Crystal & Case & Theory & Remark & Binding energy E$_b$ of the boron 1s level with respect to the vacuum level of the surface without adsorbates (calibrated to one measured line) [eV] \\
\hline
bare MgO(100) & B atom (bonded to 3 F, and to O of the surface) of intact adsorbed BF3, coverage 0.71 per nm² & PBEsol ΔSCF on r²SCAN+rVV10 geometries & its lab check passed, but had no case like this & 198.69 \\